Simulation summary

r2SCAN+rVV10 predicts that Li2PdPt (Pnma) has a highest plasma frequency of any direction of 8.13 eV and a difference between the highest and the lowest plasma frequency of 5.05 eV.

r2SCAN+rVV10 predicts that ordered Ta0.5Nb2.5Te2 (Cmmm) has a highest plasma frequency of any direction of 4.93 eV and a difference between the highest and the lowest plasma frequency of 3.47 eV.

r2SCAN+rVV10 gives Pt2Te3 (R-3m) a highest plasma frequency of any direction of 4.08 eV and a mean plasma frequency within the layers of 4.08 eV.

r2SCAN+rVV10 gives K2Mo3As3 (P-6m2) a highest plasma frequency of any direction of 2.65 eV and a difference between the highest and the lowest plasma frequency of 1.94 eV.